| crystal | space group | functional | shear modulus [GPa] | Young's modulus [GPa] | Poisson ratio | density [g/cm³] | hydrostatic bulk modulus [GPa] | universal anisotropy index |
|---|---|---|---|---|---|---|---|---|
| MgHf2Pd9 | P4/mmm | r²SCAN | 71.5 | 188 | 0.32 | 11.9 | 170 | 0.80 |
| KSnSb | P63mc | r2SCAN+rVV10 | 16.0 | 39.8 | 0.24 | 4.31 | 25.2 | 0.13 |
| Hf2TiZn5 | I4/mmm | r²SCAN | 49.2 | 129 | 0.32 | 9.50 | 117 | 3.4 |
| Y5Ag4Al | P4/mmm | r²SCAN | 32.2 | 83.9 | 0.30 | 6.31 | 71.1 | 0.29 |
| Mn3FeP4 | Pm | r²SCAN | 123 | 280 | 0.14 | 5.93 | 127 | 0.18 |
| Nb7Te12 | C2/m | r2SCAN+rVV10 | 28.0 | 70.3 | 0.26 | 7.24 | 46.1 | 1.0 |
| Ni8In | I4/mmm | r²SCAN | 84.5 | 221 | 0.31 | 9.40 | 192 | 0.85 |
| ordered Ba0.375Sr0.375Ca0.25 | Immm | r²SCAN | 4.9 | 12.8 | 0.31 | 2.76 | 11.2 | 6.0 |
| LiTl2MoF6 | Fm-3m | r2SCAN+U | 18.1 | 48.8 | 0.34 | 7.11 | 52.1 | 1.0 |
| HfCoIrIn | F-43m | r²SCAN | 79.8 | 209 | 0.31 | 13.9 | 182 | 0.59 |
| La5Sc4 | I4/mmm | r²SCAN | 18.9 | 47.3 | 0.25 | 5.05 | 31.8 | 1.2 |
| ZnB2C8N8 | P-3m1 | r2SCAN+rVV10 | 8.3 | 22.0 | 0.33 | 1.73 | 20.8 | 2.0 |
| CuAlTeS | I212121 | r²SCAN | 30.6 | 79.8 | 0.30 | 4.60 | 67.2 | 0.77 |
| HfNbO4 | Cmmm | r²SCAN | 89.3 | 237 | 0.33 | 7.56 | 227 | 1.7 |
| Ti2Ni2Al | P4/mbm | r²SCAN | 76.3 | 198 | 0.30 | 5.79 | 163 | 0.09 |
| La2ZnPdO6 | P21/c | r²SCAN | 59.6 | 159 | 0.33 | 7.27 | 158 | 0.25 |
| YNi2In | Pmma | r²SCAN | 47.4 | 122 | 0.29 | 7.56 | 98.1 | 1.1 |
| AuSb2F12 | P-1 | r2SCAN+rVV10 | 9.5 | 24.7 | 0.30 | 5.32 | 19.3 | 2.2 |
| TaVMo2 | P4/mmm | r²SCAN | 67.3 | 184 | 0.37 | 11.3 | 237 | 1.0 |
| TiRh8 | I4/mmm | r²SCAN | 142 | 361 | 0.27 | 11.6 | 265 | 0.47 |
| Ba2Si | Pnma | r²SCAN | 12.8 | 32.6 | 0.28 | 4.34 | 24.0 | 0.31 |
| BaSrBi2O6 | P21 | r²SCAN | 50.5 | 132 | 0.31 | 7.63 | 113 | 0.14 |
| YbPdH3 | Pm-3m | r²SCAN | 43.2 | 114 | 0.32 | 9.32 | 107 | 0.05 |
| Ca2CuZn4Ga3 | P-4m2 | r²SCAN | 26.9 | 71.2 | 0.33 | 5.55 | 67.5 | 0.38 |
| Pd9Cu2Bi | P4/mmm | r²SCAN | 38.2 | 106 | 0.39 | 11.8 | 164 | 2.2 |
| SrCaCu | C2/m | r²SCAN | 11.2 | 28.6 | 0.28 | 3.16 | 21.1 | 1.0 |
| NbRuSi | Pnma | r²SCAN | 107 | 280 | 0.31 | 8.34 | 241 | 0.24 |
| Heusler Co2MnGa | Fm-3m | r²SCAN | 102 | 261 | 0.28 | 8.80 | 194 | 1.6 |
| SrLaMgTaO6 | Pc | r²SCAN | 83.0 | 210 | 0.27 | 6.90 | 149 | 0.11 |
| Ca4PtN | C2/c | r²SCAN | 24.3 | 62.6 | 0.29 | 4.15 | 48.1 | 0.43 |
| CaLaCuAg | F-43m | r²SCAN | 21.5 | 56.4 | 0.32 | 5.87 | 50.9 | 0.08 |
| WPd6Ga | P4/mmm | r²SCAN | 80.5 | 213 | 0.32 | 12.5 | 200 | 0.30 |